Crystal & Case & Functional & Remark & Mean bond distance between the magnesium atom and its first neighbours [Å] & Distance from Mg to its closest neighboring atom [Å] & Longest bond distance from Mg to its first coordination shell [Å] & Displacement Δr of Mg relative to the host lattice site [Å] & ⟨dNN⟩ of the replaced atom in the pure host [Å] \\
\hline
bulk ZnO (P63mc) in which magnesium occupies 2.78% of the zinc positions (impurity density 1.2×10²¹ cm⁻³) & regular array of uncharged dopant atoms, r2SCAN-optimized cell of the undoped host, site point group 3m & DFT (r2SCAN) & not checked against measurements & 1.957 & 1.955 & 1.963 & 0.01 & 1.973 \\
ZnO:Mg (P6₃mc) with [Mg] = 5.9×10²⁰ cm⁻³ (1.39% of Zn sites) & regular array of uncharged dopant atoms, r2SCAN-optimized cell of the undoped host, site point group 3m & DFT (r2SCAN) & not checked against measurements & 1.958 & 1.956 & 1.964 & 0.01 & 1.973 \\